Simulation summary

Task: estimate the r²SCAN result for an H atom (of a hydroxyl; nearest O at 0.969 and 2.17 Å; its O has Ga at 1.90 Å (which has 5 O), Ga at 2.01 Å (6 O)) at interstitial H (charge +1; as a hydroxyl; nearest metals Ga at 2.3 Å, Ga at 2.6 Å, Ga at 2.7 Å, Ga at 2.8 Å and Ga at 2.9 Å) in Ga2O3 in the amorphous state (remark: such values missed their lab check, which had only other elements; a learned potential made the glass; includes a lasting rearrangement of the glass).
Answer: quadrupole coupling C_Q of ²H 0.284 MHz and field-gradient asymmetry η 0.05

Q: What does r²SCAN give for an H atom (neighbours Ga at 1.60 Å (which has 3 O), Zn at 1.78 Å (3 O); nearest O at 2.52 and 2.63 Å) at an O vacancy holding two H (charge +2; as one H on metal and a hydroxyl; the missing O was bonded to 1 Ga and 3 Zn; nearest metals Ga at 1.7 Å, Zn at 2.0 Å, Zn at 2.1 Å, Zn at 2.4 Å and Ga at 3.3 Å) in a-In–Ga–Zn–O with cation ratio In:Ga:Zn = 1:3:6 (remark: such values missed their lab check, which had only other elements; a learned potential made the glass; includes a lasting rearrangement of the glass)?
A: The quadrupole coupling C_Q of ²H is 0.079 MHz and the field-gradient asymmetry η is 0.27.

Q: What does HSE06 on r²SCAN geometries give for an H atom (of a hydroxyl; nearest O at 0.995 and 1.74 Å; its O has Ga at 1.92 Å (which has 5 O), Zn at 2.00 Å (4 O)) at interstitial H (charge +1; as a hydroxyl; nearest metals Ga at 2.3 Å, Zn at 2.5 Å, Zn at 2.9 Å, In at 3.0 Å and In at 3.1 Å) in a-In–Ga–Zn–O with cation ratio In:Ga:Zn = 2:2:1 (remark: such values missed their lab check, which had only other elements; a learned potential made the glass)?
A: The quadrupole coupling C_Q of ²H is 0.210 MHz and the field-gradient asymmetry η is 0.07.

Q: What does LAK on r²SCAN geometries give for an H atom (of a hydroxyl; nearest O at 0.967 and 2.27 Å; its O has Zn at 1.99 Å (which has 5 O), In at 2.21 Å (6 O), In at 2.45 Å (6 O)) at interstitial H (charge +1; as a hydroxyl; nearest metals Zn at 2.5 Å, Ga at 2.5 Å, In at 2.6 Å, In at 2.8 Å and In at 2.9 Å) in a-In–Ga–Zn–O with cation ratio In:Ga:Zn = 3:1:2 (remark: such values missed their lab check, which had only other elements; a learned potential made the glass)?
A: The quadrupole coupling C_Q of ²H is 0.293 MHz and the field-gradient asymmetry η is 0.03.

Q: What does LAK on r²SCAN geometries give for an H atom (of a hydroxyl; nearest O at 0.987 and 1.83 Å; its O has Zn at 1.97 Å (which has 4 O), In at 2.29 Å (6 O), In at 2.50 Å (6 O)) at interstitial H (charge -1; as a hydroxyl; nearest metals Zn at 2.2 Å, Zn at 2.3 Å, In at 2.5 Å, In at 2.6 Å and In at 2.7 Å) in amorphous InGaZnO4 (cooled at 270 K/ps) (remark: such values missed their lab check, which had only other elements; a learned potential made the glass; metals trap two of the electrons, and in HSE06 such forms are almost never as stable as charge +1; includes a lasting rearrangement of the glass)?
A: The quadrupole coupling C_Q of ²H is 0.223 MHz and the field-gradient asymmetry η is 0.04.

Task: estimate the LAK on r²SCAN geometries result for an H atom (neighbours Ga at 1.65 Å (which has 3 O), Ga at 1.75 Å (4 O); nearest O at 2.53 and 2.53 Å) at an O vacancy holding one H (charge -1; as H on metal; the missing O was bonded to 1 In and 2 Ga; nearest metals Ga at 1.6 Å, Ga at 2.2 Å, In at 2.5 Å, Ga at 2.7 Å and Ga at 3.5 Å) in amorphous In-Ga-Zn oxide (In:Ga:Zn = 2:3:1) (remark: such values missed their lab check, which had only other elements; a learned potential made the glass; it may ionize in a larger cell; metals trap two of the electrons, and in HSE06 such forms are almost never as stable as charge +1).
Answer: quadrupole coupling C_Q of ²H 0.103 MHz and field-gradient asymmetry η 0.06

Task: estimate the LAK on r²SCAN geometries result for an H atom (neighbours Zn at 1.75 Å (which has 3 O), In at 1.93 Å (5 O); nearest O at 2.81 and 2.90 Å) at an O vacancy holding one H (charge +1; as H on metal; the missing O was bonded to 1 In and 2 Zn; nearest metals Zn at 1.8 Å, In at 2.0 Å, Zn at 3.0 Å, Zn at 3.1 Å and Ga at 3.1 Å) in a-In–Ga–Zn–O with cation ratio In:Ga:Zn = 1:1:4 (remark: such values missed their lab check, which had only other elements; a learned potential made the glass).
Answer: quadrupole coupling C_Q of ²H 0.063 MHz and field-gradient asymmetry η 0.11

Q: What does HSE06 on r²SCAN geometries give for an H atom (neighbours Ga at 1.66 Å (which has 3 O), In at 1.97 Å (5 O); nearest O at 2.61 and 2.69 Å) at an O vacancy holding one H (charge +1; as H on metal; the missing O was bonded to 2 In and 1 Ga; nearest metals Ga at 1.9 Å, In at 2.2 Å, In at 2.4 Å, Ga at 3.0 Å and Ga at 3.4 Å) in amorphous ternary oxide containing indium and gallium in a mole ratio of 1 to 2 (remark: such values missed their lab check, which had only other elements; a learned potential made the glass)?
A: The quadrupole coupling C_Q of ²H is 0.071 MHz and the field-gradient asymmetry η is 0.27.